## bare m-HfO₂(1̄11) surface, O atom (bonded to C and Si) of intact adsorbed Si(OEt)4, adsorbed at an areal density of 0.76/nm²
HSE06 ΔSCF on r2SCAN+rVV10 geometries results
remark: its lab check passed, but had no case like this
core-level O 1s binding energy (from the vacuum level of the adsorbate-free surface, calibrated to one measured line): 537.33 eV
core-level O 1s binding-energy shift (relative to the substrate's own line): 1.85 eV

## hydroxylated (1̄11) face of monoclinic-phase ZrO₂ bearing 4.5 bridging OH groups per square nanometer, surface O atom (bonded to 3 Zr, and to Zr of the adsorbate; 1.1 Å below the adsorbate-free surface's top heavy atom) beside the adsorbed product of the step O-H* + ZrBr4 → O-ZrBr3* + HBr, adsorbed at an areal density of 0.75/nm²
r2SCAN ΔSCF on r2SCAN+rVV10 geometries results
remark: its lab check passed, but had no case like this; the product may have lower forms
core-level O 1s binding energy (from the vacuum level of the adsorbate-free surface, calibrated to one measured line): 534.45 eV
core-level O 1s binding-energy shift (relative to the substrate's own line): -0.21 eV
initial-state part of the O 1s shift (relative to the substrate's own line): -0.13 eV
final-state (screening) part of the O 1s shift (relative to the substrate's own line): -0.08 eV

## hydroxylated anatase TiO₂(001) slab with 4.7 terminally bound OH per nm² of surface, surface O atom (bonded to 2 Ti, and to Ti of the adsorbate; 1.1 Å below the adsorbate-free surface's top heavy atom) beside the adsorbed product of the step O-TiBr3* + H2O → O-TiBr2(OH)* + HBr (earlier: TiBr4 binds at O-H and loses Br as HBr), adsorbed at an areal density of 0.78/nm²
HSE06 ΔSCF on r2SCAN+rVV10 geometries results
remark: its lab check passed, but had no case like this; the real surface's full reconstruction is left out; the product may have lower forms
core-level O 1s binding energy (from the vacuum level of the adsorbate-free surface, calibrated to one measured line): 535.90 eV
core-level O 1s binding-energy shift (relative to the substrate's own line): 0.15 eV

## clean (111)-oriented Cu₂O surface, O atom (in C2F3O2; bonded to C; accepting an H bond from O) of reacted CF3COOH (split into C2F3O2 (on Cu) and H (on O)), adsorbed at an areal density of 0.81/nm²
r2SCAN ΔSCF on r2SCAN+rVV10 geometries results
remark: its lab check passed, but had no case like this; another termination may be more stable; the surface is metastable, as it has a lower form; includes a rearrangement of the slab; other products may be lower; less sure, as electrons probably drifted into a level that the hole pulls down
core-level O 1s binding energy (from the vacuum level of the adsorbate-free surface, calibrated to one measured line): 537.04 eV
core-level O 1s binding-energy shift (relative to the substrate's own line): 1.31 eV
final-state (screening) part of the O 1s shift (relative to the substrate's own line): 1.89 eV

## (0001)-oriented α-Al₂O₃ with its surface hydroxylated to 15.3 bridging OH per nm², surface O atom (bonded to H and 2 Al, and to Al of the adsorbate; 0.1 Å above the adsorbate-free surface's top heavy atom) beside the adsorbed product of the step (O)2AlCl* + H2O → (O)2Al(OH)* + HCl (earlier: AlCl3 monomer binds at O-H and loses Cl as HCl, then the grafted group loses Cl as HCl to another O-H), adsorbed at an areal density of 0.73/nm²
PBEsol ΔSCF on r2SCAN+rVV10 geometries results
remark: its lab check passed, but had no case like this; the product may have lower forms
core-level O 1s binding energy (from the vacuum level of the adsorbate-free surface, calibrated to one measured line): 537.00 eV
core-level O 1s binding-energy shift (relative to the substrate's own line): 2.66 eV

## OH-terminated α-cristobalite SiO₂(101) bearing 4.9 single Si–OH groups per square nanometer, surface O atom (bonded to Si, and to Cu of the adsorbate; 0.2 Å below the adsorbate-free surface's top heavy atom) beside the adsorbed product of the step O-H* + Cu(acac)2 → O-Cu(acac)* + Hacac, adsorbed at an areal density of 0.61/nm²
r2SCAN ΔSCF on r2SCAN+rVV10 geometries results
remark: its lab check passed, but had no case like this; the product may have lower forms
core-level O 1s binding energy (from the vacuum level of the adsorbate-free surface, calibrated to one measured line): 536.08 eV
core-level O 1s binding-energy shift (relative to the substrate's own line): -1.90 eV
initial-state part of the O 1s shift (relative to the substrate's own line): -1.08 eV
final-state (screening) part of the O 1s shift (relative to the substrate's own line): -0.82 eV

## hydroxylated wurtzite ZnO(101̄0) with 3.0 terminal OH, 3.0 bridging OH and 3.0 H₂O per nm², surface O atom (bonded to Zn, and to Si of the adsorbate; accepting 2 H bonds from O; 0.1 Å above the adsorbate-free surface's top heavy atom) beside the adsorbed product of the step O-H* + Si2Cl6 → O-Si(SiCl3)Cl2* + HCl (SiCl3 = trichlorosilyl), adsorbed at an areal density of 0.75/nm²
HSE06 ΔSCF on r2SCAN+rVV10 geometries results
remark: its lab check passed, but had no case like this; the product may have lower forms
core-level O 1s binding energy (from the vacuum level of the adsorbate-free surface, calibrated to one measured line): 535.71 eV
core-level O 1s binding-energy shift (relative to the substrate's own line): 0.76 eV

## hydroxylated β-Ga₂O₃(010) (5.8 terminal OH/nm², 5.8 bridging OH/nm²), O atom (in CHO2; bonded to C, and to Ga of the surface; one of 2 alike) of the adsorbed product of the step OH* + HCOOH → O2CH* + H2O, adsorbed at an areal density of 0.73/nm²
HSE06 ΔSCF on r2SCAN+rVV10 geometries results
remark: its lab check passed, but had no case like this; the product may have lower forms
core-level O 1s binding energy (from the vacuum level of the adsorbate-free surface, calibrated to one measured line): 537.31 eV
core-level O 1s binding-energy shift (relative to the substrate's own line): 1.55 eV